Computed values

Within r2SCAN+rVV10, the reaction Ru(dmpd)2 → C14H21Ru* + H* (by C-H scission; Ru(dmpd)2 = bis(2,4-dimethylpentadienyl)ruthenium) at a full inhibitor layer of acetic acid (bound by AcOH → C2H3O2* + ½ H2; 7.6 per nm²), less one molecule per cell, on bare Ru(0001) (1.57 nm² cell) is found to have a reacting C-H distance at the transition state of 1.82 Å, a reacting H-Ru distance at the transition state of 1.90 Å and a reacting C-Ru distance at the transition state of 3.18 Å.